Computed values

aqueous conversion of [NbO2(OH)3]²⁻ (distorted trigonal bipyramidal, singlet) to [NbO(OH)5]²⁻ (octahedral, singlet), water in the balanced reaction taken as liquid by PBE0-D3(BJ)/SMD//B3LYP-D4 with no outer waters (remark: not checked against measurements) => ΔG⦵ at 25 °C 14.0 kJ/mol